Computed values

Experimentally, unstrained Mn3Rh (cubic, Pm-3m) has an ordered moment of 3.5 μB (for Mn, 4.2 K). DFT-PBEsol predicts that Mn3Rh in Pm-3m (+0.75% biaxial strain in the (001) plane) (remark: doubtful) has an electronic DOS in a window of about ±0.2 eV centered on the Fermi energy of 0.907 states/eV per atom, an average Fermi velocity of 3.647 10⁵ m/s, a spin polarization around the Fermi energy of -9.70 %, a maximum spin magnetic moment on a single atom of 2.415 Bohr magnetons, a ΔE vs. the undeformed cell of -99.76 meV per atom and a ⟨σ_∥⟩ (tension positive) of -4.628 GPa.
DFT (LDA) gives CaScSb in I4/mmm, no. 139 an electronic DOS in a window of about ±0.2 eV centered on the Fermi energy of 1.195 states/eV per atom.